DFT results

formula & functional & remark & Allen-Feldman thermal conductivity at 300 K [W/(m K)] & thermal diffusivity at 300 K [mm²/s] \\
\hline
28.6Ga2O3–57.1SnO2–14.3In2O3 glass (mol%) & r2SCAN+rVV10 & a learned potential made the glass; this method failed its lab check; its conductivities tend to be low & 0.840 & 0.332 \\
61.3In2O3–21SiO2–9.7SnO2–8.1WO3 glass (mol%) & r2SCAN+rVV10 & a learned potential made the glass; this method failed its lab check; its conductivities tend to be low & 0.694 & 0.292 \\
amorphous Si50Al29Hf21 oxide & r2SCAN+rVV10 & a learned potential made the glass; this method failed its lab check; its conductivities tend to be low & 0.747 & 0.366 \\
amorphous Ta48Ti26W26 oxide & r2SCAN+rVV10 & a learned potential made the glass; this method failed its lab check; its conductivities tend to be low & 0.652 & 0.307 \\
amorphous Al60Ta40 oxide & r2SCAN+rVV10 & a learned potential made the glass; this method failed its lab check; its conductivities tend to be low & 0.808 & 0.360 \\
65SnO2–22ZnO–13WO3 glass (mol%) & r2SCAN+rVV10 & a learned potential made the glass; this method failed its lab check; its conductivities tend to be low & 0.742 & 0.304 \\
48.1Al2O3–35.6ZrO2–16.3SiO2 glass (mol%) & r2SCAN+rVV10 & a learned potential made the glass; this method failed its lab check; its conductivities tend to be low & 1.13 & 0.480 \\
amorphous Hf70Ta12Zr10La8 oxide & r2SCAN+rVV10 & a learned potential made the glass; this method failed its lab check; its conductivities tend to be low & 0.824 & 0.331 \\